Calculated properties

Calculations on CuAu-ordered AlGaN<sub>2</sub> (P-4m2) (+1.12% [100]/[001] shear strain) with r²SCAN yield an energy relative to the unstrained cell of 0.759 meV/atom and a shear stress of 1.969 GPa.
Calculations on BrCs<sub>4</sub>IO (I4mm) with optB88-vdW yield a volume of 43.1 Å³/atom.
With PBEsol+D3, we obtain for Ag<sub>5</sub>Ca (F-43m) a calculated band gap of 0.00 eV.
Calculations on In<sub>2</sub>Se (P-3m1) (biaxially strained by -1.5% in the (11-20) plane) with HSE yield a volume of 27.5 Å³/atom.
Calculations on KAgO2 (Pmmm) with SevenNet-l3i5+D3(BJ) (machine-learned potential) yield a volume of 16.1 Å³/atom.
Calculations on FeSi-type CoGe with LDA yield a volume of 11.6 Å³/atom.
Calculations on MgCd3Zn3Te7 (R3m) with GGA-PBEsol yield a formation energy of -0.43 eV/atom.
Calculations on As<sub>2</sub>BaHfO<sub>8</sub> (P-3) with SevenNet-0 (machine-learned potential) yield a bulk modulus of 34 GPa.